According to HSE06, CsEr6CI12 (space group R-3) (remark: 4f levels left out) has a theoretical bandgap energy of 0.92 eV.
At the r2SCAN level, Rb2RhF6 (space group P-3m1) shows a number of electrons in occupied 4p states per Rb atom of 6.0, a centre of gravity of the occupied Rb 4p states with respect to the top of the valence band of -8.50 eV, a number of electrons in occupied 4d states per Rh atom of 6.6, a centre of gravity of the occupied Rh 4d states with respect to the top of the valence band of -3.32 eV, a number of electrons in occupied 2p states per F atom of 5.6 and a centre of gravity of the occupied F 2p states with respect to the top of the valence band of -3.50 eV.
According to r2SCAN, SrCuF6 (space group R-3m) has a Fermi-level DOS projected onto Sr 4d orbitals (per eV per Sr atom) of 0.015, a Fermi-level DOS projected onto Cu 3d orbitals (per eV per Cu atom) of 0.75 and a Fermi-level DOS projected onto F 2p orbitals (per eV per F atom) of 0.29.
According to r2SCAN, SrMgIn3 (space group I-4m2) has an average QTAIM charge of Sr of 1.39 e, an average QTAIM charge of Mg of 1.41 e and an average QTAIM charge of In of -0.93 e.